Calculated properties

crystal; space group; theory; computed band gap [eV]; experimental value
O24 Ra8 Ti7 Zr1; I4mm; HSE; 3.32; -
Cu2 S1 Si1 Te3 Zn1; Cm; DD-r2SCANH with spin-orbit coupling; 1.11; -
α-Cd3P2; -; HSE; 0.67; band gap = 0.5 eV (tetragonal, approximate value)
Na6 Se7 Sn2; C2/c; HSE; 2.41; -